First-principles data

[r²SCAN] monoclinic Cu3O2F2(010) (P21/c), 12.0 Å thick film (remark: doubtful: two programs disagree under PBEsol): net magnetic moment = 0.43 μB per atom
[HISS] Ta5Mn4Fe (P4/mmm), (110) surface, 4.3 Å film (remark: doubtful): net magnetic moment = 0.86 μB per atom